DFT results

* an isolated pair of neutral Ti and Pd atoms, lowest electronic state found, relative to the separate atoms: scalar-relativistic r2SCAN (remark: not checked against measurements) energy relative to the separated atoms at R = 0.25 Å 10385.4 eV, energy relative to the separated atoms at R = 0.3 Å 6838.2 eV, energy relative to the separated atoms at R = 0.35 Å 4583.7 eV, energy relative to the separated atoms at R = 0.4 Å 3203.6 eV, energy relative to the separated atoms at R = 0.45 Å 2307.8 eV, energy relative to the separated atoms at R = 0.5 Å 1703.1 eV
* gas-phase reaction V(NtBu)(NH2)3 → V(NtBu)(NH2)2 + NH2: PBE0-D3(BJ) (remark: not checked against measurements) reaction enthalpy for bond cleavage at 298 K 298.8 kJ/mol, reaction entropy at a temperature of 298 K and a pressure of 1 bar 178 J/(mol K)
* reaction [Cu(H$_{2}$O)$_{6}$]²⁺ + Br⁻ ⇌ [CuBr(H$_{2}$O)$_{4}$]⁺ + 2 H$_{2}$O in aqueous solution: LC-ωPBE-D3(BJ)/SMD//B3LYP-D4 with no outer waters (remark: the same calculation in ωB97M-V/SMD missed its lab check; the method's mean absolute error on like measurements is 8.8 log units) common logarithm of the equilibrium binding constant at 25 °C 11.3
* SiClF adsorbate on a Mo/Si-terminated (110) slab of tetragonal MoSi$_{2}$: r2SCAN+rVV10//rev-vdW-DF2 (remark: the same calculation in rev-vdW-DF2 missed its lab check) ΔE$_{f}$ [HF(g)/SiH$_{4}$(g)/HCl(g)/H$_{2}$(g) reference] -2.92 eV
* CH$_{3}$CH$_{2}$CH$_{2}$C* → CH$_{3}$CH$_{2}$CHC* + H* on Ni/Si-terminated NiSi(111): harmonic transition-state theory on optB88-vdW//rev-vdW-DF2 (remark: the same calculation in rev-vdW-DF2 missed its lab check on barriers) log10(k$_{f}$/s⁻¹) at 200 °C 6.0, log10(k$_{f}$/s⁻¹) at 300 °C 7.2, log10(k$_{f}$/s⁻¹) at 400 °C 8.0, log10 of the reverse rate constant in s⁻¹ at 300 °C, per site at unit coverages 4.3
* Sc-substituted polar orthorhombic Hf$_{0.5}$Zr$_{0.5}$O$_{2}$ with Sc on 6.25% of cation sites and 1.56% of the O sites vacant to compensate it, (111) layer under equibiaxial strain of +3%, one Hf$_{15}$Zr$_{15}$Sc$_{2}$O$_{63}$ special quasi-random cell, domain-wall-free switching with interchange of spacer and polar sublayers: r2SCAN+rVV10 (remark: not checked against measurements; the band's highest image may be no saddle) ferroelectric switching barrier 62.5 meV per formula unit
* Mg/Hf co-substituted wurtzite AlN with cation-site fractions of 16.7% Mg and 16.7% Hf, (0001) film, equibiaxial strain +2%, one SQS realization, cell contents Al$_{32}$Mg$_{8}$Hf$_{8}$N$_{48}$: r2SCAN+rVV10 average Born effective charge of N perpendicular to the c axis -2.64 e, mean Z*$_{∥}$(N), parallel to c -2.90 e
* (001) face of silicon (2×1 structure, rest of the surface covered with H), band of the skeletal bend at B bonded to two Cl and Si (mixed with the skeletal bend at Si bonded to B and three Si; motion of the slab's own bonds; one mode per cell) at the reacting site after the step BCl3(g) → BCl2* + Cl* (at the two atoms of one dimer (bare Si and bare Si)), 2.4 nm² surface cell: DFT (PBEsol) (remark: not checked against measurements; the product may have lower forms) infrared intensity per cell for polarization perpendicular to the surface 0.4 km/mol
* MoHfGe [Pnma], r²SCAN geometry, b < a < c setting: r2SCAN + Boltzmann transport with a constant relaxation time (remark: this method missed its lab check on Hall coefficients for a constant mean free path; a component's sign depends on the scattering that is assumed) low-field Hall coefficient R$_{0}$ for H ∥ a at T = 295 K -2.21 ×10⁻¹⁰ m³/C, 295 K ordinary Hall coeff. (low field, B along b, − for electrons, + for holes) -7.63 ×10⁻¹⁰ m³/C, low-field ordinary R$_{H}$ (295 K, H ∥ c) 0.241 ×10⁻¹⁰ m³/C, 295 K ordinary Hall coeff. (low field, avg. over directions, − for electrons, + for holes) -3.20 ×10⁻¹⁰ m³/C
* MoO$_{2}$(CH$_{3}$)Br* dissociation into MoO$_{2}$Br* and CH$_{3}$* on Mo(111): harmonic transition-state theory on rev-vdW-DF2 (remark: this method missed its lab check on barriers) log10(k$_{f}$/s⁻¹) at 200 °C 12.5, log10(k$_{f}$/s⁻¹) at 300 °C 12.6, log10(k$_{f}$/s⁻¹) at 400 °C 12.6, log10 of the reverse rate constant in s⁻¹ at 300 °C, per site at unit coverages 9.6
* a-Si$_{3}$N$_{4}$ with 4.3 NH$_{2}$/nm² and 4.3 NH/nm², reaction Mo(CO)6 → Mo(CO)5* + CO at a full inhibitor layer of 1,2,4-triazole (bound by triazole + NH2* → C2H2N3* + NH3; 3.4 per nm²), less one molecule per cell,, 1.16 nm² periodic slab, gas held at 10 Pa: transition-state theory on rev-vdW-DF2//r2SCAN+rVV10 (remark: not checked against measurements; its edge-sharing tetrahedra may be unusually reactive; one patch of a glass that a learned potential made; the slab has a lower form; with estimated vibrations) base-10 logarithm of the per-site net rate in s⁻¹ at 150 °C, assuming no competing reactions -13.4, base-10 logarithm of the per-site net rate in s⁻¹ at 250 °C, assuming no competing reactions -10.9, base-10 logarithm of the per-site net rate in s⁻¹ at 350 °C, assuming no competing reactions -9.2
* H-terminated Ge(111) (one H per surface Ge atom), etch step (*Ge)2GeF2 + HF(g) → (*Ge)GeF3 + *GeH (HF breaking the Ge-Ge back bond; once the site has reacted with 1 HF), cell area 1.25 nm²: HSE06-D3(BJ)//r2SCAN+rVV10 with a ωB97M-V cluster correction (remark: not checked against measurements) pre-reaction adsorption energy (negative = favorable) -0.40 eV, energy of reaction (infinitely separated reactants to product) -0.09 eV
* amorphous InGaZnO4, Zn atom (bonded to 4 O; to 5 O without the defect; 3.50 Å from the defect) at an O vacancy (charge 0; the missing O was bonded to 1 In, 1 Ga and 2 Zn; nearest metals Ga at 1.5 Å, Zn at 1.7 Å, In at 2.3 Å, Zn at 2.6 Å and Zn at 3.3 Å): HSE06 on r2SCAN geometries (remark: such values missed their lab check; a learned potential made the glass) ⁶⁷Zn NQCC (C_Q) -30.4 MHz
* SiOCH, modeled as methylated amorphous SiO$_{2}$ with 2.8 Si-CH$_{3}$ and 1.4 OH per nm², reaction C3H9Si* + H2 → C3H10Si + H* at a full inhibitor layer of (dimethylamino)trimethylsilane (bound by SiMe3(NMe2) + H* → SiC3H9* + C2H7N; 0.7 per nm²), surface cell area 1.45 nm²: r2SCAN+rVV10 (remark: this method missed its lab check on layers' densities and losses; one patch of a glass that a learned potential made; the slab may have a lower form) activation barrier relative to the adsorbed state 2.58 eV, transition-state energy relative to the separated reactants 2.55 eV, energy of the adsorbed products relative to the separated reactants 0.91 eV, E(separated products) − E(separated reactants) 1.37 eV, energy required to desorb the gaseous product 0.45 eV
* single Bi atom on freestanding InSe monolayer with one Se vacancy in the top Se layer, adsorbed state reached from the upper face, periodic substrate layer of 63 atoms: HSE06+rVV10 on r2SCAN+rVV10 geometries absolute HOMO level on the vacuum scale, atom side -6.14 eV, E$_{LUMO}$ − E$_{vac}$ (atom side) -5.30 eV
* SiH/δ-Ni$_{2}$Si(100), Ni-terminated surface (lattice constants c > a > b), supercell area of 1.05 nm²: rev-vdW-DF2 WF at 11.5 per nm² 4.38 eV, Δq$_{Bader}$ per adsorbate (mean, negative for electron gain) at 11.5 nm⁻² 0.26 e
* polar Pca2₁ phase of Hf$_{0.5}$Zr$_{0.5}$O$_{2}$ with 12.5 cat.% Sn, zero stress, single Hf$_{14}$Zr$_{14}$Sn$_{4}$O$_{64}$ SQS, single domain, axis 1 ∥ long axis, axis 3 ∥ P (fluorite reference): DFT-LDA (remark: not checked against measurements) stiffness tensor element c$_{11}$ 364 GPa, stiffness tensor element c$_{22}$ 395 GPa, stiffness tensor element c$_{33}$ 376 GPa, stiffness tensor element c$_{23}$ 128 GPa, stiffness tensor element c$_{13}$ 103 GPa, stiffness tensor element c$_{12}$ 148 GPa
* oxygen-deficient antipolar Pbca Hf$_{0.5}$Zr$_{0.5}$O$_{2}$ with cation fractions of 6.25% Al and 3.12% Ge compensated by vacancies at 1.56% of the oxygen positions, σ = 0, single SQS configuration, Zr$_{15}$Hf$_{14}$Al$_{2}$GeO$_{63}$: r2SCAN+rVV10 effective coordination number (ECN) of Al 5.7, average bond length of Al 1.965 Å, effective coordination number (ECN) of Hf 6.6, average bond length of Hf 2.122 Å, effective coordination number (ECN) of Zr 6.7, average bond length of Zr 2.142 Å
* H interstitial near the amorphous Al$_{2}$O$_{3}$/amorphous InGa$_{3}$Zn$_{2}$O$_{8}$ interface, z = 4.1 Å into a-Al$_{2}$O$_{3}$ (z = 0 at interface 2), nearest bonded atoms 1 O at q = +1 and 2 Al at q = -1, ε$_{F}$ = ε$_{VBM}$ of a-InGa$_{3}$Zn$_{2}$O$_{8}$, μ set by molecular H$_{2}$: r2SCAN meta-GGA (remark: one site in one model; its depth differs with its charge; not checked against measurements) E$_{f}$ (q = -1) 3.42 eV
* alpha-alumina, vacancy–vacancy defect pair (V$_{O}$–V$_{O}$), charge +1, spin 1/2, about Ci symmetry, nucleus: Al with 5 O at 1.84 to 1.95 Å, with the most spin, mean of 2 alike: PBEsol on HSE06 geometries (remark: the isotropic part lacks core polarization) isotropic component of the aluminum-27 hyperfine interaction 136 MHz, b(²⁷Al) = (A$_{∥}$ − A$_{iso}$)/2 10.5 MHz
* fragmentation of adsorbed SiIN(CH$_{3}$)$_{2}$ into N(CH$_{3}$)$_{2}$ and SiI adspecies on Si-terminated NbSi$_{2}$(10$\bar{1}$2): RPBE//rev-vdW-DF2 E$_{TS}$ − E$_{IS}$, with the adsorbed reactant as initial state 0.32 eV
* normal Al-O bond near the interface of a-Al$_{2}$O$_{3}$ on a-InGaZn$_{4}$O$_{7}$, 1.3 Å into the amorphous Al2O3 from interface 2, total charge 0, reaction: Al-O + H2 → Al-H + H-O: HISS (remark: one path at one site in one model; more than one step, with one saddle converged; not checked against measurements) transition-state energy, E$_{TS}$, with the bare neutral site and H$_{2}$ in the gas phase as the energy zero 2.91 eV
* freestanding nanosheet of polar Pmn2_1-phase HfO$_{2}$ with (011) faces and 5 cation layers, indexed on a 3.4 × 5.1 × 3.8 Å cell, 1×2 cell, with 1 × (O²⁻ added on the positive face and O²⁻ taken off on the negative face) per 87 Å² cell: r2SCAN+rVV10 (remark: not checked against measurements; it may have no barrier to the lower form; only metastable) cation interlayer distance d_1,2, counted from the positive polar face 3.023 Å, cation interlayer distance d_2,3, counted from the positive polar face 3.031 Å, cation interlayer distance d_3,4, counted from the positive polar face 3.056 Å, cation interlayer distance d_4,5, counted from the positive polar face 3.022 Å
* the reaction HfHCl* → HfH* + Cl* on Hf/N-terminated HfN(100): optB88-vdW//rev-vdW-DF2 (remark: this method puts whole depositions too far uphill; the program warned about an electronic state) reaction energy E$_{rxn}$, non-interacting separate adsorbates 0.87 eV
* isolated neutral He–Hg atom pair, lowest state found, φ defined by V(r) = (Z_1Z_2e²/4πε_0r)φ(r): scalar-relativistic r2SCAN (remark: not checked against measurements) screening function Φ(R = 0.1 Å) 0.423, screening function Φ(R = 0.125 Å) 0.360, screening function Φ(R = 0.15 Å) 0.307, screening function Φ(R = 0.2 Å) 0.227, screening function Φ(R = 0.25 Å) 0.175, screening function Φ(R = 0.3 Å) 0.139
* bond scission in a free V(SH)$_{4}$ molecule to form V(SH)$_{3}$ and SH: ωB97M-V//ωB97X-D3(BJ) (remark: not checked against measurements; unsure, as CCSD(T) disagrees) BDE at 0 K 2.36 eV
* amorphous oxide of In and Ga in the atomic ratio 3:1, Ga atom (bonded to 4 O; 3.69 Å from the defect) at interstitial H (charge -1; as a hydroxyl; nearest metals In at 2.7 Å, In at 2.7 Å, In at 2.7 Å, Ga at 2.8 Å and In at 3.2 Å): HSE06 on r2SCAN geometries (remark: such values missed their lab check; a learned potential made the glass; metals trap two of the electrons, and in HSE06 such forms are almost never as stable as charge +1; includes a lasting rearrangement of the glass) NQCC C_Q for Ga-71 12.0 MHz
* otherwise adsorbate-free Si$_{0.75}$Ge$_{0.25}$(001)-2×1, reaction Cl* + H* → HCl(g) (recombinative desorption) at the two atoms of one dimer (Si-Cl and Si-H), 2.41 nm² supercell: r2SCAN+rVV10 (remark: one random arrangement of the alloy; the surface rearranged as it relaxed) change in the reaction energy on including ZPE, with the products fully separated -0.08 eV
* gaseous Mo(NCMe), name: (acetonitrile)molybdenum: ωB97M-V//ωB97X-D3(BJ) (remark: not checked against measurements; spin-contaminated) EA_vert 0.62 eV
* gadolinium-doped HfO$_{2}$, monoclinic P21/c polymorph, 12.5% cation-site substitution, 3.12% of O sites vacant as compensation, σ = 0, single SQS configuration, Hf$_{28}$Gd$_{4}$O$_{62}$: HSE06 hybrid DFT (remark: not checked against measurements) smallest of the three pseudocubic lattice parameters 5.180 Å, intermediate pseudocubic lattice constant 5.210 Å, longest pseudocubic axis 5.336 Å
* NH$_{2}$NH(a) → NHNH(a) + H(a) on the Cu(111) facet: r2SCAN+rVV10//rev-vdW-DF2 (remark: the same calculation in rev-vdW-DF2 missed its lab check) E$_{TS}$ − E$_{IS}$, with the adsorbed reactant as initial state 1.62 eV
* ordered In$_{0.125}$Al$_{0.875}$N [Cm], Ru substituting for In (Ru$_{In}$), ordered alloy: DD-RSH-CAM E$_{ZPL}$ (hole capture, initial charge 0) 3.25 eV, structural relaxation energy after a defect of charge 0 captures a hole 0.75 eV, average phonon energy ⟨ħω⟩ for hole trapping at a defect of charge 0 84 meV, lower bound on the Huang–Rhys factor S for hole capture in charge state 0 8.9, ΔE$_{b}$ (classical, nonradiative hole capture, q = 0) 2.07 eV, free-to-bound emission peak (radiative hole capture, initial q = 0) 2.50 eV